First-principles data

SiO2(101) (α-cristobalite, 4.9 NH2 nm⁻²), O atom (in O2; bonded to O; accepting an H bond from N) of reacted O3 (split into H2NO (with NH2 from the slab, with no bond to the surface) and O2 (on Si)), adsorbed at a surface density of 0.61 × 10¹⁴ per cm² by r2SCAN ΔSCF on r2SCAN+rVV10 geometries (remark: not checked against measurements; one of several forms of this termination; the surface is metastable, as it has a lower form; other products may be lower; less sure, as electrons probably drifted into a level that the hole pulls down) → O 1s CLS vs. O bonded to 2 O in gas-phase O3 -10.64 eV, final-state shift ΔEf of the O 1s level relative to O bonded to 2 O in gaseous O3 -3.19 eV
bare hexagonal La2O3(0001), surface O atom (bonded to 2 La, and to C of the adsorbate; 1.2 Å above the adsorbate-free surface's top heavy atom) beside reacted hexafluorobutadiene (split into 3 × F (on La) and C4F3 (on La and O)), coverage 0.83 per nm² by PBEsol ΔSCF on r2SCAN+rVV10 geometries (remark: its lab check passed, but had no case like this; the substrate's O line converged slowly; other products may be lower; a little less sure, as it converged slowly) → oxygen 1s core-electron binding energy shift (ΔCEBE) from the same level in the substrate 3.29 eV